First-principles data

| Compound | Space group | System | Functional | Remark | Result |
|---|---|---|---|---|---|
| amorphous 10:1:1 indium-gallium-zinc oxide | - | O atom (bonded to 4 In at 2.16 to 2.27 Å), defect-free, quenched sample 3 | r²SCAN | such values missed their lab check; a learned potential made the glass | C_Q(¹⁷O) -2.14 MHz; asymmetry parameter η of the electric field gradient tensor 0.75 |
| amorphous SiO2 with 4.1 OH per nm² | - | bis(ethylcyclopentadienyl)ruthenium adsorbed on a full inhibitor layer of tris(dimethylamino)(methyl)silane (bound by SiMe(NMe2)3 + H* → SiC5H15N2* + C2H7N; 1.4 per nm²), 1.45 nm² cell | rev-vdW-DF2//r²SCAN+rVV10 | not checked against measurements; one patch of a glass that a learned potential made; the slab has a lower form | molecular ΔE_ads (negative for binding) -0.81 eV |
| WSi2 | I4/mmm | C11b structure, in shear on (001) along [100], other stresses relaxed | GGA-PBEsol | - | true shear stress at a shear strain of 1.4% 2.96 GPa; true shear stress at a shear strain of 3.5% 7.38 GPa; true shear stress at a shear strain of 7% 14.3 GPa; true shear stress at a shear strain of 10.5% 20.8 GPa; true shear stress at a shear strain of 14% 26.8 GPa; true shear stress at a shear strain of 17.5% 32.0 GPa |
| amorphous HfO2 with 6.7 OH per nm² | - | HfCl4 adsorbed on a full inhibitor layer of acetic acid (bound by AcOH + OH* → C2H3O2* + H2O; 6.7 per nm²), 1.19 nm² cell | transition-state theory on HSE06-D3(BJ)//r²SCAN+rVV10 | not checked against measurements; one patch of a glass that a learned potential made; with estimated vibrations | Ea(molecular desorption, 250 °C) in the Arrhenius rate law 1.56 eV; log10(k_des/s⁻¹) for molecular desorption at 150 °C 0.0; log10(k_des/s⁻¹) for molecular desorption at 250 °C 3.6; log10(k_des/s⁻¹) for molecular desorption at 350 °C 6.0 |
| the Ta adatom on Si/Ta-terminated C40 TaSi2(11-20) | - | ideal cut, lowest-energy termination | r²SCAN + transition-state theory with r²SCAN vibrations | this method missed its lab check on pure metals' adatoms; a lower path may exist; uses lower magnetic states in which it wasn't relaxed; this ideal face wouldn't be stable in equilibrium | lg D_defect (D in cm²/s, 300 °C, ⊥ [001]) -29.1; log10(δD_s / cm³ s⁻¹) at 100 °C across [001], stoichiometric crystal -64.4; log10(δD_s / cm³ s⁻¹) at 300 °C across [001], stoichiometric crystal -45.0; log10(δD_s / cm³ s⁻¹) at 400 °C across [001], stoichiometric crystal -39.6 |
| gas-phase reaction Hf(CH3)2Cp2 + cyclo[OSiH2OSiH2OSiH2] → Hf(OSiH2OSiH2OSiH2CH3)(CH3)Cp2 | - | second reactant: a molecular model of a siloxane ring of three Si; surface modeled: silica | ωB97X-D3(BJ) | - | Hirshfeld charge at the Hf center of the product 0.58 e; Hirshfeld (stockholder) charge on the silicon atom at the site of reaction in the product 0.41 e |
| reaction Ir(hfac)(CO)2* → Ir(CF3C(O)CC(CF3)O)(CO)2* + H* on Ir(211) | - | hfac: hexafluoroacetylacetonate | rev-vdW-DF2 | this method puts whole depositions too far uphill | energy of reaction with all species adsorbed separately -0.13 eV |
| CO* on tetragonal MoSi2(110) (Mo/Si termination) | - | - | rev-vdW-DF2 | this method missed its lab check | adsorption energy, with more negative values meaning stronger binding -2.03 eV; formation energy taking CH4(g), H2O(g) and H2(g) as reference states 0.72 eV |
| non-crystalline TiO2 with 4.1 surface OH groups per square nanometer | - | reaction O-H* + Ru(EtCp)2 → O-Ru(EtCp)* + EtCpH (Ru(EtCp)2 = bis(ethylcyclopentadienyl)ruthenium) at a full inhibitor layer of butanethiol (bound by BuSH + OH* → C4H9S* + H2O; 2.7 per nm²), less one molecule per cell,, 1.46 nm² cell | r²SCAN+rVV10 | not checked against measurements; one patch of a glass that a learned potential made | apparent barrier (transition state vs. separated reactants) 1.30 eV; activation energy from the adsorbed state 2.14 eV; ΔE‡ shift of the TS level by the inhibitor (inhibited − uninhibited, best site on each) 0.90 eV; reaction energy from the separated reactants to the adsorbed products -0.29 eV; ΔE_rxn (separated reactants → separated products) 1.20 eV |
| amorphous 2:1:1 indium-gallium-zinc oxide | - | O atom (bonded to 3 In; 3.24 Å from the defect) at an O vacancy (charge +2; the missing O was bonded to 2 In and 1 Ga; nearest metals In at 2.3 Å, Ga at 2.4 Å, In at 2.4 Å, In at 2.7 Å and Ga at 3.5 Å) | r²SCAN | not checked against measurements; a learned potential made the glass; includes a lasting rearrangement of the glass; without the cell's charged background, about 0.2 eV higher per unit of positive charge; with the core hole its sign may differ | initial-state O 1s core-level binding energy shift relative to the O average in the defect-free film -0.59 eV; initial-state chemical shift of the O 1s XPS binding energy from the same atom's defect-free value -0.09 eV |
| C2H5* → CH3CH* + H* on the Al-terminated θ-CuAl2(001) surface | - | - | RPBE//rev-vdW-DF2 | - | forward activation barrier from the adsorbed reactant 1.64 eV |
| pristine NiSi(010) in the Pnma setting with b as the smallest lattice parameter | - | surface Si atom (bonded to 6 Ni and Si; 1.7 Å below the surface's top heavy atom; one of 8 alike) | r²SCAN+rVV10 | the thin slab distorts; the surface is metastable, as it has a lower form | distance from Si to its nearest bonded Ni neighbour 2.19 Å; longest Si–Ni bond length 2.35 Å; bond length d(Si-Si) 2.57 Å |
| gaseous Hf(NHSi(NH2)3)(CH3O)(MeCp)2 | - | - | ωB97X-D3(BJ) | - | permanent electric dipole moment (μ) 1.34 D |
| molybdenum | Im-3m, No. 229 | free-standing (100) slab, 2.37 nm thick,, 15 atomic layers | r²SCAN | - | relaxed interlayer distance between layers 1 and 2 from the top 1.374 Å; relaxed interlayer distance between layers 2 and 3 from the top 1.639 Å; relaxed interlayer distance between layers 3 and 4 from the top 1.538 Å |
| yttrium nickel borocarbide | I4/mmm, No. 139 | r2SCAN structure | HSE06 + Boltzmann transport with a constant mean free path | the same calculation in r2SCAN missed its lab check | apparent Hall density at T = 295 K based on the magnitude of the average RH 2.06 ×10²² cm⁻³; Hall mobility per nanometre of carrier mean free path (T = 295 K) 2.89 cm2/V·s |
| CrB-type niobium monoboride | - | (001) top surface, current along [100], single crystal with fully diffuse surfaces | r²SCAN + a Boltzmann size-effect model | not checked against measurements; its bulk resistivity comes from a calculation that missed its lab check | electrical resistivity as a 5 nm thin film at 295 K 35.5 μΩ cm; electrical resistivity as a 10 nm thin film at 295 K 24.8 μΩ cm; electrical resistivity as a 20 nm thin film at 295 K 18.8 μΩ cm |
| wurtzite AlN alloyed with Be and Zr at 12.5% and 12.5% of the cation sites, respectively | - | stress-free, one quasi-random Al36Be6Zr6N48 cell, single domain | LDA | not checked against measurements; linear only in small strains; functionals disagree widely | piezoelectric constant e33 2.49 C m⁻² |
| gaseous ZrF4(C2H4) | - | name: (ethylene)tetrafluorozirconium | B2GP-PLYP-D3(BJ)//ωB97X-D3(BJ) | not checked against measurements | IP_vert 11.66 eV; adiabatic IE to a weakly bound cationic complex of fragments 10.18 eV; adiabatic electron affinity 1.15 eV; E(neutral) − E(anion) at the anion's equilibrium geometry 2.59 eV |
| monoclinic (P21/c) Hf0.5Zr0.5O2 with In on 12.5% of the cation sites and Ta on 12.5% of the cation sites | - | stress-free, one quasi-random Hf12Zr12In4Ta4O64 cell | HSE06 | not checked against measurements | theoretical band gap (counting any defect levels) 5.0 eV |
| gaseous CS2 | - | name: carbon disulfide | r²SCAN-D4//ωB97X-D3(BJ) | - | AIE 10.02 eV |
| nickel disilicide | Fm-3m, No. 225 | C atoms dispersed at random in the lattice interstices, 12.1 per 100 lattice sites | r²SCAN on PBEsol geometries | the lattice partly rebuilt itself on relaxing; a cell changed shape, which a film might not allow | density of states at the Fermi level 0.23 states/(eV atom) |
| gaseous MoHCl3 | - | name: trichlorohydridomolybdenum | B2GP-PLYP-D3(BJ)//ωB97X-D3(BJ) | not checked against measurements | IP_vert 8.89 eV; AIE 8.75 eV; E(neutral) − E(anion) with both at the neutral equilibrium geometry 1.66 eV; adiabatic electron affinity 2.37 eV; E(neutral) − E(anion) at the anion's equilibrium geometry 3.01 eV |
| electron-induced cleavage of a free Si(SiH3)F3 molecule into neutral SiF3, the SiH3⁺ fragment ion and 2 outgoing electrons | - | - | CCSD(T)//ωB97X-D3(BJ) | not checked against measurements | thermodynamic threshold energy at 0 K 11.65 eV |
| amorphous InGaZnO4 of low density (4.75 g/cm³) | - | O atom (bonded to 2 In, 1 Ga and 1 Zn; 3.53 Å from the defect) at an O vacancy (charge +2; the missing O was bonded to 3 In and 1 Ga; nearest metals In at 2.4 Å, In at 2.6 Å, Ga at 2.7 Å, In at 3.0 Å and Zn at 3.6 Å) | HSE06 on r²SCAN geometries | such values missed their lab check; a learned potential made the glass; the structure isn't a minimum in HSE06; includes a lasting rearrangement of the glass | C_Q(¹⁷O) 1.78 MHz |
| a-GaZnO (Ga:Zn = 2:1) | - | O atom (bonded to 2 Ga and 1 Zn; 3.17 Å from the defect) at interstitial H (charge +1; as a hydroxyl; nearest metals Zn at 2.2 Å, Zn at 2.4 Å, Zn at 2.5 Å, Ga at 2.7 Å and Zn at 2.9 Å) | HSE06 on r²SCAN geometries | such values missed their lab check; a learned potential made the glass | C_Q(¹⁷O) 6.06 MHz |
| gold dialuminide | Fm-3m, No. 225 | C at a vacancy trap on the Al sublattice, C next to 4 Al and 1 Au, host Au displaced off the lattice sites, including the vacancy's formation, C taken from CH4 with release of H2, removed Al referred to the pure element | r²SCAN+rVV10 on rescaled r²SCAN geometries | not checked against measurements | heat of solution without zero-point correction 4.99 eV; ZPE-corrected solution energy (ZPE from r2SCAN) 4.41 eV |
| a (101) superlattice of rutile TiO2 and SiO2 | - | 1 and 3 cation planes in turn, stress-free, space group P21 | DD-PBE0 on r²SCAN+rVV10 geometries | not checked against measurements | theoretical band gap 3.6 eV |
| tantalum chromium boride (Ta2CrB2) | P4/mbm, No. 127 | r2SCAN structure | HSE06 | - | average Fermi velocity 4.28 ×10⁵ m/s |
| clean (111) surface of Pt | - | reaction MoO2Cl2 → MoOCl2* + O* (dissociative adsorption), 1.07 nm² cell | RPBE//r²SCAN+rVV10 | r2SCAN+rVV10 missed its lab check on barriers; its electronic state is in doubt; other bonds change too | E_act, measured from the start of the reaction coordinate 1.07 eV; apparent activation energy (TS relative to the separated reactants) 1.53 eV; ΔE‡_rev 0.37 eV; energetic span of the reaction path (largest rise from any state to a later one) 1.53 eV |
| Cu(111) (clean surface) | - | reaction Zr(NMe2)4 → Zr(NMe2)3* + NMe2* (Zr(NMe2)4 = tetrakis(dimethylamido)zirconium) at a full inhibitor layer of acetylacetone (enol) (bound by Hacac → C5H7O2* + ½ H2; 2.7 per nm²), 1.48 nm² cell, gas at 10 Pa | transition-state theory on r²SCAN+rVV10 | not checked against measurements; a higher saddle may lie on the way; a product has no bond to the surface, and might desorb; from a constrained structure, not a true saddle; includes a rearrangement of the surface; the inhibitors move aside, over an unknown barrier; with estimated vibrations | log₁₀ of the net reaction rate per surface site (s⁻¹) at 150 °C, side reactions ignored -10.9; log₁₀ of the net reaction rate per surface site (s⁻¹) at 250 °C, side reactions ignored -9.9; log₁₀ of the net reaction rate per surface site (s⁻¹) at 350 °C, side reactions ignored -9.3 |
| gaseous SiCl(NMe2) | - | name: chloro(dimethylamido)silicon | ωB97M-V without VV10//ωB97X-D3(BJ) | not checked against measurements | isotropic static electronic polarizability 11.8 Å³ |
| missing O atom with H added, near the boundary of amorphous Al2O3 on amorphous SiO2 | - | 1.2 Å into the amorphous Al2O3 from interface 1 | HSE06 | one site in one model; the passivant doesn't stay bonded at the defect; includes a wider rearrangement of the stack; this method missed its lab check | Et − Ev (+3/+1), a-Al2O3 2.30 eV |